crystal	symmetry	measured	theory	bulk modulus K [GPa]
Hf<sub>2</sub>OsAl<sub>3</sub> intermetallic	P6<sub>3</sub>/mmc	-	r²SCAN	166
In<sub>3</sub>AlGa<sub>2</sub>P<sub>3</sub>Sb<sub>3</sub>	P31c	-	PET-MAD-S 1.6 (machine-learned potential)	56
Co<sub>3</sub>AuSn<sub>6</sub> intermetallic	R-3m	-	GGA-PBEsol	111
PdCdIn4	P4/mmm	-	GGA-PBEsol	58
PtNi7	P-6m2	-	GGA-PBEsol	233
Cu<sub>2</sub>ZnPbS<sub>2</sub>Se<sub>2</sub>	Fmm2	-	GGA-PBEsol	67
gamma-titanium monoaluminide	P4/mmm	TiAl (γ, P4/mmm): bulk modulus = 110 GPa (298 K)	r²SCAN	121
LaMg5	F-43m	-	HSE	36